First-principles data

DFT (LDA) gives B2 iron monoaluminide a total magnetic moment per atom of 0.33 Bohr magnetons per atom.

hybrid DFT (HSE06) gives Cr2CaAs2 [P-3m1, No. 164] (remark: not the ground state) a total magnetic moment per atom of 1.60 Bohr magnetons per atom.

MGGAC predicts that L12 MnNi3 [Pm-3m, No. 221] has a total magnetic moment per atom of 1.40 Bohr magnetons per atom. Experimentally, MnNi3 (Pm-3m) has a saturation moment per atom of 1.02 μB (atomically ordered).

DFT (LDA) predicts that Fr2RhF5 [P4/mmm] has a total magnetic moment per atom of 0.04 Bohr magnetons per atom.